- Ti3GeO8 (Cm, no. 8), neutral point defect V_O (site 6 of 8), 36-atom supercell, referenced to the pure elements: LAK (remark: doubtful: it includes the strain energy of another functional's geometry) defect formation energy 5.78 eV
- B6PN5 (P31m, no. 157), neutral point defect N_i, 36-atom supercell, referenced to the pure elements: MACE-MPA-0 (machine-learned potential) defect formation energy 3.09 eV
- ordered Mo0.5W0.5S1.5Se0.5 (P3m1, no. 156), neutral point defect W_Mo (next to 6 S), 36-atom supercell, referenced to the pure elements: PBE+D3(BJ) defect formation energy 0.16 eV
- LaSi2TaO8 (I-4m2, no. 119), neutral point defect V_Si (site 1 of 2), 36-atom supercell, referenced to the pure elements: PBE (remark: doubtful: it includes the strain energy of another functional's geometry) defect formation energy 8.99 eV
- ordered In0.4Al0.6As (Cm, no. 8), neutral point defect V_Al (site 1 of 3), 30-atom supercell, referenced to the pure elements: PET-OMat-S+D3(BJ) (machine-learned potential) defect formation energy 2.61 eV
- ordered Ge0.5Si2.5N4 (Pm, no. 6), neutral point defect V_N (site 2 of 8), 28-atom supercell, referenced to the pure elements: PBE (remark: doubtful) defect formation energy 5.07 eV
- ordered Na0.5Li1.5S (Fd-3m, no. 227), neutral point defect S_i, 24-atom supercell, referenced to the pure elements: PBEsol (remark: doubtful: it includes the strain energy of another functional's geometry) defect formation energy 2.37 eV
- η-Ru2Zr4N, neutral point defect O_i, 28-atom supercell, referenced to the pure elements: PBEsol defect formation energy -4.75 eV